According to r²SCAN, the bcc Mo(110) / 4 atomic planes of bcc Ta(110) / bcc W(110) junction (listed from the bottom up, strained by up to 2.7%, close-packed rows parallel) (remark: this method missed its lab check; an idealized interface) has a work of adhesion (between the lower Mo and the Ta) of 6.00 J/m² and a work of adhesion between the Ta and the upper W of 6.45 J/m².
At the HSE06 on r²SCAN geometries level, an O atom (neighbours Zn at 1.93 Å (which has 3 O), Zn at 1.96 Å (4 O), Zn at 1.98 Å (4 O), In at 2.35 Å (6 O); 2.64 Å from the defect) at interstitial H (charge 0; as H on metal; nearest metals Zn at 1.8 Å, Zn at 1.8 Å, In at 3.0 Å, In at 3.1 Å and Zn at 3.2 Å) in amorphous In-Zn-O with In:Zn = 1:2 (remark: a learned potential made the glass; the structure isn't a minimum in HSE06; this form is never the stable one in HSE06) shows an atomic s spin population ρ_s in the PAW sphere of 0.003 electrons and a p-projected spin density integrated over the atomic PAW sphere of 0.077 electrons.
At the r²SCAN level, Co at a substitutional site in diamond cubic silicon (spin state with total moment 1 μB for defect charge 0 and 2 μB for defect charge -1) (remark: may be a broken-symmetry spin state; the carrier changes its orbital on the way; such barriers missed their lab check, and real ones can be far lower) shows an activation barrier for capture of an electron at charge 0, Marcus model of 0.11 eV.
At the scalar-relativistic LDA level, an isolated pair of neutral Cu and Bi atoms (lowest electronic state found, spin-unrestricted) (remark: unlike r2SCAN's) shows a net number of unpaired electrons at 0.35 Å of 4 and a net number of unpaired electrons at 1.1 Å of 0.00.
At the harmonic transition-state theory on RPBE//rev-vdW-DF2 level, SiBr₃N(CH₃)₂* dissociation to N(CH₃)₂* and SiBr₃* on the silicon-terminated hexagonal MoSi₂(101̄1) surface (remark: a lower path, on which other bonds change too, may exist; the reactant is unbound in this method, so this means little) shows a log10(k_1/s⁻¹), forward step, T = 200 °C of -4.5, a log10(k_1/s⁻¹), forward step, T = 300 °C of -1.4 and a log10(k_1/s⁻¹), forward step, T = 400 °C of 0.7.
At the TASK on r²SCAN geometries level, Si (Fd-3m) with In on 1.56% of the Si sites (7.7×10²⁰ cm⁻³) (periodic array of neutral dopants, at the undoped r2SCAN lattice, no spin-orbit coupling) (remark: not checked against measurements) shows a free-hole count per dopant of 1.
According to transition-state theory on optB88-vdW//r²SCAN+rVV10, the reaction MoO2Br2 → MoO2Br* + Br* on a-WO₃ with 4.1 OH/nm² (W native oxide model) (1.46 nm² slab cell, gas phase at 10 Pa) (remark: r2SCAN+rVV10 missed its lab check on sticking probabilities; a lower path may exist; a structure isn't fully relaxed; one patch of a glass that a learned potential made; the product can fall back, so it assumes a further step that takes 1 s; the saddle may be that of another motion; with estimated vibrations) has a log10 of net reaction events per site per second at 150 °C, disregarding competing reactions of -6.5, a log10 of net reaction events per site per second at 250 °C, disregarding competing reactions of -8.0, a log10 of net reaction events per site per second at 350 °C, disregarding competing reactions of -9.0 and a log10 of net reaction events per site per second at 450 °C, disregarding competing reactions of -9.7.
At the DD-r²SCAN level, the B-Al pair (B_C–Al_C) in carbon [Fd3̄m] (global-minimum configuration found for each charge state) shows a lowest eigenvalue of the elastic dipole tensor in charge state -1, with the Fermi level at the VBM (positive for lattice expansion) of 25.5 eV, a middle eigenvalue of the elastic dipole tensor, charge state -1, E_F at the valence band maximum (positive for lattice expansion) of 37.8 eV and a largest elastic dipole eigenvalue at charge -1, Fermi energy at the valence-band maximum (positive if the lattice expands) of 37.8 eV.
According to harmonic transition-state theory on rev-vdW-DF2, the reaction Mo(EtCp)* → Mo(cyclo[C(CHCH3)CHCHCHCH])* + H* on Mo(110) (remark: this method missed its lab check on barriers) has a log10(k_1/s⁻¹), forward step, T = 200 °C of 11.0, a log10(k_1/s⁻¹), forward step, T = 300 °C of 11.3, a log10(k_1/s⁻¹), forward step, T = 400 °C of 11.5 and a log10 k_b (s⁻¹ per site, unit coverages) at 300 °C of 5.2.
At the LAK on r²SCAN geometries level, an O atom (bonded to 2 In and 1 Zn; 3.14 Å from the defect) at interstitial H (charge -1; as H on metal; nearest metals Zn at 1.6 Å, Zn at 1.7 Å, Ga at 2.7 Å, Zn at 3.1 Å and In at 3.1 Å) in amorphous InGaZnO4 of low density (5.24 g/cm³) (remark: such values missed their lab check; a learned potential made the glass; usually not the lowest form at this charge) shows a ¹⁷O quadrupole coupling C_Q (eQV_zz/h) of 3.99 MHz.
According to transition-state theory on r²SCAN+rVV10, an isolated Ir adatom at an Mg-alloyed A-type step edge on Ir(111) (Mg in alternate edge sites) (remark: this method missed its lab check on barriers; the adatom is metastable, as it's lower once it enters or rearranges the surface; the added element's arrangement is assumed) has a step-edge diffusion hop rate per path along the lower side of the step at 25 °C of 1.7e-12 s⁻¹, a step-edge diffusion hop rate per path along the lower side of the step at 100 °C of 1.3e-07 s⁻¹, a step-edge diffusion hop rate per path along the lower side of the step at 250 °C of 0.049 s⁻¹ and a step-edge diffusion hop rate per path along the lower side of the step at 400 °C of 60 s⁻¹.
According to ωB97X-D3(BJ), gaseous ZrH3Cl⁻ (doublet, anion of: chlorotrihydridozirconium) has a Hirshfeld charge on Zr of 0.15 e, a q_Hirshfeld per H atom of -0.26 e, a Hirshfeld charge on Cl of -0.37 e, a spin population (Hirshfeld) of the zirconium atom of 0.91, a Hirshfeld spin population on each H atom of 0.02 and a spin population (Hirshfeld) of the chlorine atom of 0.03.
At the optB88-vdW//rev-vdW-DF2 level, H transfer from adsorbed CH₃CH₂OH to adsorbed acac, giving Hacac* + CH₃CH₂O*, on Ru(0001) (Hacac: acetylacetone (enol), acac: acetylacetonate) (remark: not checked against measurements) shows an energy of reaction with all species adsorbed separately of -0.15 eV.
According to binary-encounter-Bethe (BEB) theory on Hartree-Fock orbitals with an ωB97M-V threshold, gaseous InCl3(OH2) (name: aquatrichloroindium) (remark: not checked against measurements) has a peak total electron-impact ionisation cross-section of 15.0 Å² and an incident electron energy at maximum ionization cross section of 75 eV.
According to harmonic transition-state theory on r²SCAN+rVV10//rev-vdW-DF2, the reaction AlCpI2* → AlCpI* + I* on Al/Co-terminated CoAl(110) (remark: the same calculation in rev-vdW-DF2 missed its lab check on barriers; close to its periodic image, so may depend on the cell's size; the barrier may be far too high, as the path may not begin at the reactant's lowest pose; no saddle was found on the path; the slab's lower magnetic state isn't used) has a log10 k_b (s⁻¹ per site, unit coverages) at 300 °C of 8.0 and a reactive sticking coefficient at 300 °C (log10) of 0.0.
According to r²SCAN on r²SCAN+rVV10 geometries, the reaction Si-O + H2O → Si-OH + H-O of one molecule with one Si-O bond in Si₄₀O₇₀ model of amorphous SiOₓ with x = 1.75 (site selected as typical, Si–O distance 1.63 Å, first shell of 4 O for the attacked Si and 2 Si for the leaving O, Si–O–Si = 139°) (remark: the same calculation in r2SCAN+rVV10 missed its lab check on reaction energies; the glass is a bond-switching model; other bonds change too) has a reaction energy relative to the gas-phase molecule and the pristine glass (negative = exothermic) of 0.87 eV.
According to PBEsol (partly with r²SCAN force constants) + T-matrix and Boltzmann transport, As on Ga's site in β-Ga2O3 [C2/m] (octahedral Ga site, neutral, averaged over directions) (remark: the same calculation in r2SCAN missed its lab check) has a lattice thermal conductivity (LTC) with 1 × 10^17 defects/cm^3 at T = 300 K of 17.0 W m⁻¹ K⁻¹, a lattice thermal conductivity (LTC) with 1 × 10^18 defects/cm^3 at T = 300 K of 16.9 W m⁻¹ K⁻¹, a lattice thermal conductivity at 300 K for a defect concentration of 1 × 10¹⁹ cm⁻³ of 16.8 W m⁻¹ K⁻¹, a phononic thermal conductivity at 300 K with 1 × 10²⁰ defects per cubic centimeter of 15.4 W m⁻¹ K⁻¹ and a lattice thermal conductivity (LTC) with 1 × 10^21 defects/cm^3 at T = 300 K of 10.5 W m⁻¹ K⁻¹.
At the r²SCAN+rVV10//rev-vdW-DF2 level, SiBr₄_ads → SiBr₃_ads + Br_ads on silicon-terminated NbSi₂(101̄2) (remark: not checked against measurements) shows an energy of reaction with all species adsorbed separately of -1.49 eV.
According to rev-vdW-DF2, *SiH₂Br → *SiHBr + *H over W(110) (remark: this method missed its lab check) has an activation barrier relative to the adsorbed reactant of 0.03 eV.
At the r²SCAN-D4//ωB97X-D3(BJ) level, the gas-phase reaction HfCl4 + C6H5OH → Hf(OC6H5)Cl3 + HCl (second reactant: a molecular model of a phenolic hydroxyl; surface modeled: an oxidised carbon mask, or a resist) (remark: not checked against measurements) shows an enthalpy of reaction at 298 K of 4.7 kJ/mol.
At the ωB97M-V/SMD//B3LYP-D4 level, the H₃O⁺-assisted cleavage of the Si–N bond of Si(NHSiH₃)₂F-NHSiH₃ (a Si3N4 model cluster) by HF in water (associative reaction path, 1 M etchant as a preformed complex, 3 added explicit waters) (remark: this method missed its lab check; in ωB97M-V/SMD it lies below a neighboring minimum, so is no barrier from that side) shows a ΔG_TS4 relative to the sum of the isolated reactants (H transfer, T = 25 °C) of -44.8 kJ/mol.
According to rev-vdW-DF2, the band of the rock of CH3 bonded to Si (mixed with the rock of NH2 bonded to Al; the 2nd highest in wavenumber of 3 such; 2 modes per cell) at the reacting site after the step N-H* + SiMe3(NMe2) → N-SiMe3* + HNMe2 on AlN(101̄0) passivated with one NH₂ group on every outermost Al and one H atom on every outermost N (lateral cell size 0.9 nm²) (remark: the product may have lower forms) has an intensity-weighted band centre (harmonic) of 740 cm⁻¹.
According to r²SCAN, an In atom (bonded to 6 O at 2.04 to 2.40 Å) in amorphous In-Ga oxide (In:Ga = 1:1) (defect-free, quenched sample 2) (remark: such values missed their lab check, which had only other elements; a learned potential made the glass) has a nuclear quadrupole interaction constant C_Q(¹¹⁵In) of -349 MHz and an electric field gradient asymmetry parameter of 0.42.
At the CCSD(T)//ωB97X-D3(BJ) level, the gas-phase dissociative electron attachment e⁻ + ZrCl2I → ZrClI + Cl⁻ (remark: not checked against measurements) shows a thermodynamic threshold energy at 0 K of 1.73 eV.